Simulation summary

## BaPdP₂O₈ (C2/m, No. 12), Ba vacancy, in equilibrium with the phases into which the crystal would decompose
r2SCAN with HSE06 band edges results
formation energy at the VBM for charge state +1: 3.81 eV
formation energy at the VBM for charge state -2: 4.82 eV

## Ca3WO6 (R-3), F on O's site, site 18f at 0.03 0.19 0.4
r2SCAN with HSE06 band edges results
remark: further charges may be stable
photoluminescence linewidth at room temperature for recombination of a valence-band hole with the defect in charge state 0: 0.71 eV

## Cd₂B₂O₅ (P-1, No. 2), N at the O position, site 2i at 0.48 0.15 0.7, in the growth that favours it most
r2SCAN with HSE06 band edges results
formation energy at the VBM for charge state +1: 2.25 eV
formation energy at the VBM for charge state 0: 2.81 eV
formation energy at the VBM for charge state -1: 5.14 eV

## VSe2 (R3m)
r2SCAN+rVV10 results
layer exfoliation energy: 21.7 meV/Å^2
E_exfol/atom: 70 meV atom⁻¹
depth of the monolayer valence band maximum below the vacuum level: 5.93 eV
monolayer electron affinity: 5.29 eV
single-layer total magnetization: 1 μB per formula unit

## Cu₂YGe₂ (103) (I4/mmm, No. 139), Cu-terminated, with Ge beneath
r²SCAN results
Δz of surface Cu (positive away from the slab center): -0.39 Å

## Au₂Y₃ (100) (P4/mbm, No. 127), Y-terminated, with Au beneath
r²SCAN results
work function φ: 3.15 eV

## Nb₂ZnSr₃O₉ (11-21) (P-3m1, No. 164), terminated by O (out of NbO₂), with SrO, NbO (out of NbO₂) and SrO beneath, from the bulk band edges
HSE results
EA: 1.84 eV

## scheelite NbLuO₄ (I4₁/a, No. 88), O vacancy, in the growth that favours it most
r2SCAN with HSE06 band edges results
remark: further charges may be stable
formation energy at the VBM for charge state +2: -5.55 eV
formation energy at the VBM for charge state +1: -2.24 eV
formation energy at the VBM for charge state 0: 1.77 eV

## BeZn₃S₄ (001) (I-42m, No. 121), terminated by half a layer of Zn, with 2 S beneath
r²SCAN results
Δz of surface Zn (positive away from the slab center): -1.03 Å

## MoB (I4₁/amd, No. 141), dilute Ba at the Mo position
r²SCAN results
remark: with a chemical potential of -0.75 eV for the replaced atom
dissolution energy from the elemental solute: 8.47 eV

## γ-Y₂Si₂O₇, Y vacancy
r2SCAN with HSE06 band edges results
zero-phonon line for electron capture in charge state -2: 3.89 eV
Franck–Condon shift for electron capture at charge -2: 1.45 eV
⟨ħω⟩ (e⁻ capture, initial q = -2): 74 meV
HR factor S, lower limit (e⁻ capture, charge state -2): 19.6
classical energy barrier to non-radiative electron capture by the defect in charge state -2: 1.03 eV
PL peak position for radiative electron capture by the -2 charge state: 2.44 eV

## Sr3Ir2C (C2/c), (101) surface, ending in Sr over Ir
r²SCAN results
Δz of surface Sr (positive away from the slab center): 0.29 Å

## fluorite CaF₂, complex formed by an interstitial H atom and a F interstitial
HSE results
remark: shallow levels aren't counted
highest stable charge state: 1 e
minimum stable defect charge q: -2 e

## HfZrO4 (Pc), Ga on Hf's site next to Sr on Hf's site, an ordered alloy
HSE results
remark: the host may rearrange around Ga_Hf–Sr_Hf(-1)
metastable (-1/-2) charge transition level above the VBM: 2.13 eV
metastable (-1/-2) charge transition level below the CBM: 3.45 eV

## MgS (F-43m), Li on Mg's site
HSE results
(+1/-1) charge transition level above the VBM: 0.95 eV
(+1/-1) charge transition level below the CBM: 3.57 eV

## monoclinic ZrO₂ (P2₁/c, No. 14), complex formed by Al at the Zr position and Al at the Zr position
HSE results
pairing energy (E_F = E_v + E_g/2, positive if bound): 0.08 eV
pairing energy (n-type limit, E_F = E_c, positive if bound): 0.08 eV
pairing energy (neutral pair from neutral constituents, positive if bound): 1.89 eV